Calculations on PtAu5 (C2/m, monoclinic) (at 4 GPa) with HSE06 hybrid DFT yield a volume of 16.7 Å³ per atom.
With DFT (PBEsol), we obtain for Ti3Fe2Zn (P4/mmm, tetragonal) (at 5 GPa) a lowest optical phonon at the zone centre (negative if imaginary) of 96.36 cm⁻¹.
With r²SCAN+SOC, we obtain for SrPdAs (P63/mmc) a density of states within about 0.2 eV of the Fermi level of 0.638 states/eV per atom.
Calculations on Zr4Te3Se (C2, monoclinic) with SG4 yield a shear modulus (Hill average) of 60.86 GPa, a Young's modulus (Hill average) of 155.0 GPa, a Poisson's ratio (Hill average) of 0.273, a longitudinal speed of sound in a polycrystal of 5.044 km/s, a transverse speed of sound in a polycrystal of 2.817 km/s and an elastic Debye temperature of 331.4 K.
With r2SCAN meta-GGA, we obtain for Ti2IrGe5 (C222, orthorhombic) a volume of 15.5 Å³ per atom.
Calculations on Ta4AlSi (I422, tetragonal) with PET-OMat-S (machine-learned potential) yield a volume of 16.7 Å³ per atom.
Calculations on orthorhombic copper germanate (-0.5% (001) biaxial strain) with r²SCAN+D3(BJ) (remark: not the ground state) yield a longest distance from Cu to its first shell of neighbours of 1.930 Å and a strain normal to the (001) plane of 0.505 %.
With MACE-MPA-0 (machine-learned potential), we obtain for HfTi2C3 (P3m1, trigonal) (remark: without LO-TO splitting) a highest zone-center phonon of 551 cm⁻¹.
With SevenNet-l3i5 (machine-learned potential), we obtain for ScTiZr6Cu4 (I4mm) (-1.2% biaxial strain in the (001) plane) a lowest optical phonon at the zone centre (negative if imaginary) of 58.86 cm⁻¹.
Calculations on In3AlP2Sb2 (Pmm2) with HSE06 hybrid DFT yield a theoretical band gap of 0.79 eV.
Calculations on Cu5In (C2/m, monoclinic) with PET-OMat-S (machine-learned potential) (remark: without LO-TO splitting) yield a highest zone-center phonon of 227 cm⁻¹.
With PBEsol+D3(BJ)-ATM, we obtain for sodium hexafluorotantalate (Fm-3m, cubic) a static dielectric constant of 3.9.
With r2SCAN meta-GGA, we obtain for NaSbO2 (C2/c) a volume of 15.3 Å³ per atom.
Calculations on KAg2PSe4 (I-42m, tetragonal) with DFT (PBEsol) (remark: doubtful) yield a mean electronic relative permittivity of 7.975 and a long-wavelength refractive index (mean over directions) of 2.824.
With r2SCAN meta-GGA, we obtain for Ga2Al5As2Sb5 (R3m) a formation energy of -0.32 eV per atom.
With Stillinger-Weber (force field), we obtain for CdHgZn2S4 (I-4, tetragonal) a bulk modulus of 74 GPa.
With HSE06 hybrid DFT, we obtain for Ba3InO (Pm-3m, cubic) a density of states within about 0.2 eV of the Fermi level of 0.897 states/eV per atom, a shear modulus (Hill average) of 13.51 GPa, a Young's modulus (Hill average) of 35.67 GPa, an elastic constant C11 of 44.78 GPa, an elastic constant C12 of 27.20 GPa and an elastic constant C44 of 18.02 GPa.
Calculations on MgY2ZrN4 (I-42m, tetragonal) with r2SCAN meta-GGA yield a formation energy of -1.53 eV per atom.
Calculations on BaMgZrSe4 (P4/nbm, tetragonal) (+1.6% (001) biaxial strain) with PET-OMat-S (machine-learned potential) yield an energy relative to the unstrained cell of 2.370 meV/atom and a mean in-plane stress, positive in tension of 0.695 GPa.
Calculations on SrCaMgAs2 (Cmc21) with PET-OMat-S+D3(BJ) (machine-learned potential) yield an elastic Debye temperature of 315.8 K.
With HSE06 hybrid DFT, we obtain for NbPdCu4 (F-43m) a volume of 13.1 Å³ per atom.
Calculations on Mg2SnGeP4 (I-4, tetragonal) with SOGGA11 yield a formation energy of -0.35 eV per atom.
With DFT (PBEsol), we obtain for Mg2AgGaS4 (I-42m, tetragonal) (remark: doubtful) a hole mass (harmonic mean over directions) of 2.041 m_e.
Calculations on ScAl3Ir4 (Im-3m, cubic) with DFT (PBEsol) yield a formation energy of -0.96 eV per atom.